Simulation summary

compound  system  method  remark  oxygen-17 isotropic hyperfine coupling (HFC) [MHz]  ¹⁷O hyperfine coupling A$_{xx}$ (smallest-magnitude principal value) [MHz]  intermediate-magnitude ¹⁷O A-tensor principal component [MHz]  principal ¹⁷O hyperfine coupling constant of largest magnitude [MHz]
a-InGaZnO$_4$ at a low density of 5.24 g/cm³  O atom (neighbours Ga at 1.83 Å (which has 3 O), In at 2.15 Å (5 O), In at 2.17 Å (5 O); 2.78 Å from the defect) at an O vacancy (charge +1; the missing O was bonded to 2 Ga and 2 Zn; nearest metals Ga at 1.7 Å, Zn at 2.1 Å, Zn at 2.3 Å, Ga at 2.6 Å and Zn at 3.5 Å)  LAK on r2SCAN geometries  not checked against measurements; a learned potential made the glass; the structure isn't a minimum in HSE06; this form is never the stable one in HSE06  -65.0  -54.7  -54.9  -85.6